Task: estimate the r2SCAN+U result for SrNi7Co6O18 (space group P-1).
Answer: formation energy from the elements -1.26 eV/atom